B3LYP-D4/C-PCM predicts that the second intermediate in the aqueous cleavage of the Sc-O bond of Sc(OH)2(H2O)-OSi(OH)3 (a cluster model of a silicate of Sc) by H3PO4 (3 further explicit waters, etchant at 1 mol/L, a path on which the metal first binds the new group; at this point: with the bond whole and a new group other than water on the metal) has a Sc–O distance to the leaving group of 2.311 angstrom.